Calculated properties

Task: estimate the rev-vdW-DF2//r²SCAN+rVV10 result for the etch step (*O)SiF3 + HCl(g) → *OH + SiClF3(g) (HCl breaking the last Si-O back bond; once the site has reacted with 2 HF) on α-quartz SiO2(10-10) surface with 7.6 vicinal Si-OH groups per nm² (1.31 nm² slab model) (remark: r2SCAN+rVV10 missed its lab check on barriers; a higher saddle may lie on the way).
Answer: activation energy from the adsorbed state 1.37 eV, transition-state energy relative to the separated reactants 0.98 eV and backward barrier from the surface-bound products 1.00 eV

Q: What does HSE06-D3(BJ)//r²SCAN+rVV10 give for the reaction GaCH3(g) + H* → GaH(CH3)* (insertion in a surface bond) at a surface N atom on H-passivated AlN(000-1) (θ_H = 0.75 ML, cell area 1.00 nm²) (remark: not checked against measurements)?
A: The activation energy from the adsorbed state is 1.18 eV, the transition-state energy relative to the separated reactants is -0.19 eV and the backward reaction barrier is 1.46 eV.

Q: What does r²SCAN+rVV10 give for the etch step *Ga + *AsH + HF(g) + NH3(g) → *Ga-F + *AsH-H + NH3(g) (HF splitting its H-F bond over Ga and AsH, with NH3 as the proton's relay) on GaAs(100)-(2×2) surface whose top layer is As dimers, each with one H (A = 1.28 nm² per surface cell) (remark: not checked against measurements; a higher saddle may lie on the way; a lower path may exist; the saddle covers only a later part of the step)?
A: The activation energy from the adsorbed state is 0.97 eV and the transition-state energy relative to the separated reactants is -0.18 eV.

Q: What does r²SCAN+rVV10 give for the reaction Si-O + NH3 → Si-NH2 + H-O of one molecule with one Si-O bond in ZrSiO4 glass (avg. over 3 typical bond sites) (remark: barely checked against measurements; a learned potential made the glass; probably about 0.2 eV too low, to judge by coupled cluster on molecules; the search is unsure in glasses with a metal; includes the molecule's move from another atom, where it may react more easily; at some sites a higher saddle may lie on the way)?
A: The barrier to reaction from the molecule's energetically most favourable state beside the bond is 2.76 eV.

Q: What does rev-vdW-DF2//r²SCAN+rVV10 give for the ligand transfer F* + HI → I* + HF, which hands I to the added Al atom (originally bonded to 5 F) on α-AlF3(01-12) + 1 AlF3 (A = 1.92 nm² per surface cell) (remark: r2SCAN+rVV10 missed its lab check on barriers; the barrier may be largely the molecule's release from another site)?
A: The activation energy from the adsorbed state is 1.45 eV, the transition-state energy relative to the separated reactants is 0.75 eV and the backward barrier from the adsorbed product state is 0.70 eV.

Task: estimate the HSE06-D3(BJ)//r²SCAN+rVV10 result for the reaction GeH3C4H9(g) → GeH2C4H9* + H* (dissociative adsorption) at neighbouring atoms of two dimers in one row (bare Ge and bare Ge) on clean (001) surface of germanium with 2×1 periodicity (lateral cell area of 2.56 nm²) (remark: r2SCAN+rVV10 missed its lab check on barriers; a state with two lone dangling bonds may have a lower, spin-polarized form).
Answer: activation energy from the adsorbed state 0.66 eV, transition-state energy relative to the separated reactants -0.21 eV, backward reaction barrier 1.65 eV and Ea,overall (largest energy increase from any state to a later one) 0.66 eV

Task: estimate the rev-vdW-DF2//r²SCAN+rVV10 result for the ligand transfer F* + TiCl4 → Cl* + TiFCl3, which hands Cl to the added Zn atom (originally bonded to 5 F) on ZnF2(110) slab with one more ZnF2 unit (A = 1.65 nm² per surface cell) (remark: r2SCAN+rVV10 missed its lab check on barriers; a higher saddle may lie on the way; a lower path may exist; the saddle may be that of another motion).
Answer: activation energy from the adsorbed state 0.34 eV, transition-state energy relative to the separated reactants -1.11 eV and backward barrier from the adsorbed product state 0.06 eV

Task: estimate the r²SCAN+rVV10 result for the ligand transfer F* + Si(CH3)3(NMe2) → NMe2* + SiF(CH3)3, which hands NMe2 to a top In atom (originally bonded to 3 O and 3 F) on fluorinated bixbyite In2O3(111), with 3.4 F per nm² (1.78 nm² cell) (remark: this method missed its lab check on barriers; a higher saddle may lie on the way; the barrier may be largely the molecule's release from another site; the reagent may bind far more strongly at the surface's O).
Answer: activation energy from the adsorbed state 1.78 eV

Task: estimate the r²SCAN+rVV10 result for the reaction O-AlMeCl* + O → O-AlCl(CH2)* + OH (hydrogen abstraction by a radical; following O-H* + AlMe2Cl → O-AlMeCl* + CH4; the grafted Al is bonded to one O and two OH of the surface) on α-Al2O3(0001) hydroxylated to 15.3 bridging OH/nm² (lateral cell size 1.37 nm²) (remark: not checked against measurements).
Answer: activation energy from the adsorbed state 0.23 eV, transition-state energy relative to the separated reactants -0.33 eV, backward activation energy from the adsorbed product complex 0.74 eV and largest energy rise from any state to any later state along the reaction coordinate, including product desorption 0.71 eV

Q: What does r²SCAN+rVV10 give for the etch step *TaF3 + *F → TaF4(g) (the Ta is an adatom, and takes F from the terrace) on Ta(110) with 0.8 F per nm² on its terrace (1.23 nm² cell) (remark: not checked against measurements; a higher saddle may lie on the way; its electronic state is in doubt)?
A: The activation barrier is 0.49 eV.

Q: What does rev-vdW-DF2 on r²SCAN+rVV10 geometries give for the reaction Si-O + HF → Si-F + H-O of one molecule with one Si-O bond in amorphous CaMgSi2O6 (at one 1.65 Å bond picked as typical, with the attacked Si bonded to 4 O, and the leaving O to 2 Si at an angle of 121° to the bond) (remark: barely checked against measurements; a learned potential made the glass; other bonds change too; probably about 0.2 eV too low, to judge by coupled cluster on molecules; the search is unsure in glasses with a metal; includes the molecule's move from another atom, where it may react more easily)?
A: The barrier to reaction from the molecule's energetically most favourable state beside the bond is 1.77 eV.

Task: estimate the r²SCAN+rVV10 result for the reaction NH2* + H* → NH3(g) (recombinative desorption) at two neighbouring top atoms (Ga-NH2 and Ga-H) on otherwise H-covered Al0.5Ga0.5N(0001) (H on three top atoms in four, 1.02 nm² cell) (remark: this method missed its lab check on barriers; one random arrangement of the alloy; the surface rearranged as it relaxed).
Answer: barrier height relative to the starting point of the path 1.87 eV, backward activation energy from the adsorbed product complex 0.49 eV and largest energy rise from any state to any later state along the reaction coordinate, including product desorption 3.21 eV

Task: estimate the rev-vdW-DF2//r²SCAN+rVV10 result for the reaction O-H* + GeF4 → O-GeF3* + HF (first ligand exchange) on hydroxylated monoclinic HfO2(-111), with 2.3 terminal OH and 2.3 bridging OH per nm² (1.31 nm² cell) (remark: r2SCAN+rVV10 missed its lab check on barriers; other bonds change too).
Answer: activation energy from the adsorbed state 1.00 eV and largest energy rise from any state to any later state along the reaction coordinate, including product desorption 1.07 eV

Q: What does r²SCAN+rVV10 give for the etch step CCl4(g) → CCl3 (on 2 Mg) + Cl (on 2 Mg), where the CCl3 is held only through its Cl, with no bond from its C to the surface (CCl4 breaking its C-Cl bond) on bare MgO(100) slab (1.41 nm² slab model) (remark: not checked against measurements; the saddle may be that of another motion)?
A: The activation energy from the adsorbed state is 1.42 eV, the transition-state energy relative to the separated reactants is 0.88 eV and the overall activation barrier ΔE‡ (largest uphill difference between any state and a subsequent one) is 1.42 eV.

Q: What does RPBE//r²SCAN+rVV10 give for the ligand transfer Cl* + Zn(C2H5)2 → C2H5* + ZnCl(C2H5), which hands C2H5 to a top Zn atom (originally bonded to 4 Cl) on (100) surface of δ-ZnCl2 (A = 1.82 nm² per surface cell) (remark: r2SCAN+rVV10 missed its lab check on barriers; a lower path may exist; the saddle may be that of another motion)?
A: The activation energy from the adsorbed state is 0.73 eV, the transition-state energy relative to the separated reactants is 1.21 eV, the Ea,rev (from an intermediate) is 0.11 eV and the maximum energy climb along the path through desorption, from any state to a later one is 1.21 eV.

Q: What does ωB97M-V//r²SCAN+rVV10 give for the etch step (*C)2CH2 + H(g) → (*C)CH3 + *C• (H• breaking the C-C back bond; once the site has reacted with 1 H2) on diamond(111) with H on all top C atoms, one apiece (A = 0.88 nm² per surface cell) (remark: r2SCAN+rVV10 missed its lab check on barriers; semilocal DFT tends to lower or remove radicals' barriers)?
A: The activation energy from the adsorbed state is 1.15 eV, the transition-state energy relative to the separated reactants is 1.25 eV and the Ea,overall (largest rise from any state to a later one) is 1.25 eV.

Task: estimate the ωB97M-V//r²SCAN+rVV10 result for the reaction O-H* + InMe3 → O-InMe2* + CH4 (first ligand exchange) on OH- and H-capped Si0.5Ge0.5(100) (OH on the Si, H on the Ge of each dimer, on alternate sides of the row) (lateral cell area of 1.22 nm²) (remark: r2SCAN+rVV10 missed its lab check on barriers; one random arrangement of the alloy).
Answer: activation energy from the adsorbed state 0.95 eV, transition-state energy relative to the separated reactants -0.11 eV and backward barrier from the adsorbed products 1.48 eV

Task: estimate the rev-vdW-DF2//r²SCAN+rVV10 result for the reaction Si-H* + Ge(NMe2)4 → Si-Ge(NMe2)3* + HNMe2 (ligand exchange on a hydrogen-ended surface) on dimerized silicon (100)-(2×1) with one Si–H bond per dimer atom (lateral cell size 1.18 nm²) (remark: not checked against measurements).
Answer: activation energy from the adsorbed state 0.81 eV, transition-state energy relative to the separated reactants 0.15 eV, backward activation energy from the adsorbed product complex 1.32 eV and largest energy rise from any state to any later state along the reaction coordinate, including product desorption 0.81 eV

Q: What does RPBE//r²SCAN+rVV10 give for the reaction Sb(CH3)3(g) → Sb(CH3)2* + CH3* (dissociative adsorption; Sb(CH3)2 goes to the Sb atom and CH3 to the Al atom) at two bonded surface atoms (bare Al and bare Sb) on clean (110) face of AlSb (lateral cell area of 1.61 nm²) (remark: r2SCAN+rVV10 missed its lab check on barriers; a higher saddle may lie on the way)?
A: The activation energy from the adsorbed state is 1.60 eV, the transition-state energy relative to the separated reactants is 1.28 eV and the backward reaction barrier is 1.94 eV.

Task: estimate the RPBE//r²SCAN+rVV10 result for the ligand transfer O* + COCl2 → O-COCl* + Cl*, which hands Cl to a top Sn atom (originally bonded to 5 O) on clean rutile SnO2(110) surface (A = 1.29 nm² per surface cell) (remark: not checked against measurements; sensitive to the slab's thickness).
Answer: reaction barrier with respect to the path's starting point 0.39 eV, transition-state energy relative to the separated reactants 0.40 eV and backward reaction barrier 1.80 eV

Task: estimate the r²SCAN+rVV10 result for the reaction Zn-O + CH3OH → Zn-OCH3 + H-O of one molecule with one Zn-O bond in InGaZnO4 glass (one scissile bond (1.97 Å, chosen for a low TS), attacked Zn center bound to 4 O, leaving-group O to 2 Zn and 2 In at 84°, 113° and 166° to the scissile bond) (remark: barely checked against measurements; a learned potential made the glass; other bonds change too; probably about 0.2 eV too low, to judge by coupled cluster on molecules; the search is unsure in glasses with a metal; the highest of 2 saddles; includes the molecule's move from another atom, where it may react more easily; a higher saddle may lie on the way).
Answer: barrier to reaction from the molecule's energetically most favourable state beside the bond 0.01 eV

Task: estimate the HSE06-D3(BJ)//r²SCAN+rVV10 with a ωB97M-V cluster correction result for the etch step (*N)2(*NH)SiBr + H2O(g) → (*N)2(*NH)Si(OH) + HBr(g) (H2O replacing Br) on (0001) face of beta-Si3N4 carrying 6.0 NH2 and 6.0 NH groups per square nanometer (1.50 nm² slab model) (remark: r2SCAN+rVV10 missed its lab check on barriers; the saddle may be that of another motion).
Answer: activation energy from the adsorbed state 1.61 eV, transition-state energy relative to the separated reactants 1.14 eV and backward barrier from the surface-bound products 1.45 eV

Q: What does rev-vdW-DF2//r²SCAN+rVV10 give for the reaction Sb(CH3)3(g) → Sb(CH3)2* + CH3* (dissociative adsorption) at two atoms of one trimer (bare As and bare As) on (111)B-oriented InAs with a clean 2×2 surface (lateral cell area of 1.92 nm²) (remark: r2SCAN+rVV10 missed its lab check on barriers)?
A: The activation energy from the adsorbed state is 2.51 eV, the transition-state energy relative to the separated reactants is 2.00 eV and the Ea,overall (largest energy increase from any state to a later one) is 2.51 eV.

Q: What does RPBE//r²SCAN+rVV10 give for the ligand transfer Cl* + HCOOH → HCOO* + HCl, which hands HCOO to the added Co atom (originally bonded to 4 Cl) on CoCl2(10-14) slab with one more CoCl2 unit (A = 1.49 nm² per surface cell) (remark: r2SCAN+rVV10 missed its lab check on barriers; a lower path may exist; the saddle may be that of another motion)?
A: The activation energy from the adsorbed state is 1.13 eV, the transition-state energy relative to the separated reactants is 0.50 eV, the Ea,rev (from an intermediate) is 0.26 eV and the maximum energy climb along the path through desorption, from any state to a later one is 1.15 eV.

Q: What does rev-vdW-DF2//r²SCAN+rVV10 give for the ligand transfer O* + SF4 → O-SF3* + F*, which hands F to a top Ni atom (originally bonded to 5 O) on bare NiO(100) (1.38 nm² cell) (remark: not checked against measurements; a lower path may exist)?
A: The activation energy from the adsorbed state is 0.40 eV, the transition-state energy relative to the separated reactants is -0.40 eV, the backward reaction barrier is 0.37 eV and the Ea,overall (largest rise from any state to a later one) is 0.40 eV.

Q: What does rev-vdW-DF2//r²SCAN+rVV10 give for the ligand transfer F* + Al(CH3)3 → CH3* + AlF(CH3)2, which hands CH3 to a top Mg atom (originally bonded to 5 F; already with 1 CH3 in place of as many F) on (110) surface of MgF2 (A = 1.58 nm² per surface cell) (remark: r2SCAN+rVV10 missed its lab check on barriers; no saddle was found; the barrier may be largely the molecule's release from another site; the product has a lower form)?
A: The activation energy from the adsorbed state is 3.08 eV.

Q: What does PBE0-D3(BJ) on r²SCAN+rVV10 geometries give for the reaction Zn-O + HF → Zn-F + H-O of one molecule with one Zn-O bond in amorphous Zn2SiO4 (at one 1.95 Å bond picked as typical, with the attacked Zn bonded to 4 O, and the leaving O to 1 Si and 2 Zn at angles of 109° and 135° to the bond) (remark: barely checked against measurements; a learned potential made the glass; other bonds change too; probably about 0.2 eV too low, to judge by coupled cluster on molecules; the search is unsure in glasses with a metal; includes the molecule's move from another atom, where it may react more easily; the attacked bond doesn't fully break; a higher saddle may lie on the way)?
A: The barrier to reaction from the molecule's energetically most favourable state beside the bond is 1.07 eV.

Task: estimate the HSE06-D3(BJ)//r²SCAN+rVV10 result for the reaction O-H* + O-Ti(NMe2)3* → (O)2Ti(NMe2)2* + HNMe2 (later ligand exchange; following O-H* + Ti(NMe2)4 → O-Ti(NMe2)3* + HNMe2; the grafted Ti is bonded to one O and one OH of the surface) on hydroxyl-covered (0001) face of hexagonal La2O3 with an areal density of 10.0 OH nm⁻² (lateral cell area of 1.20 nm²) (remark: r2SCAN+rVV10 missed its lab check on barriers).
Answer: activation barrier 0.25 eV and backward barrier from the adsorbed products 0.11 eV

Task: estimate the ωB97M-V//r²SCAN+rVV10 result for the ligand transfer O* + CH3COCl → O-CO(CH3)* + Cl*, which hands Cl to a top Mo atom (originally bonded to 6 O) on clean α-MoO3(010) surface (A = 1.29 nm² per surface cell) (remark: not checked against measurements; the slab may be too thin).
Answer: activation energy from the adsorbed state 1.61 eV, transition-state energy relative to the separated reactants 1.20 eV, backward reaction barrier 0.68 eV and Ea,overall (largest rise from any state to a later one) 1.61 eV

Q: What does ωB97M-V//r²SCAN+rVV10 give for the ligand transfer F* + TiCl4 → Cl* + TiFCl3, which hands Cl to a top Zr atom (originally bonded to 6 F) on glassy ZrF4 (A = 1.39 nm² per surface cell) (remark: r2SCAN+rVV10 missed its lab check on barriers; a higher saddle may lie on the way; one site of one small amorphous model)?
A: The activation energy from the adsorbed state is 0.00 eV, the transition-state energy relative to the separated reactants is -0.54 eV, the backward barrier from the adsorbed product state is 0.07 eV and the maximum energy climb along the path through desorption, from any state to a later one is 0.65 eV.

Q: What does RPBE//r²SCAN+rVV10 give for the ligand transfer F* + NbCl5 → Cl* + NbFCl4, which hands Cl to a top La atom (originally bonded to 9 F) on (0001) surface of LaF3 (A = 1.33 nm² per surface cell) (remark: r2SCAN+rVV10 missed its lab check on barriers; a higher saddle may lie on the way; a lower path may exist)?
A: The activation energy from the adsorbed state is 1.12 eV, the transition-state energy relative to the separated reactants is 1.09 eV and the backward barrier from the adsorbed product state is 0.02 eV.

Q: What does rev-vdW-DF2//r²SCAN+rVV10 give for the reaction TiCl4 → TiCl3* + Cl* (dissociative adsorption) on bare GaN(10-10) (lateral cell size 0.99 nm²) (remark: r2SCAN+rVV10 missed its lab check on barriers; a higher saddle may lie on the way; other bonds change too; the saddle covers only a later part of the step)?
A: The barrier height relative to the starting point of the path is 0.07 eV and the transition-state energy relative to the separated reactants is -2.79 eV.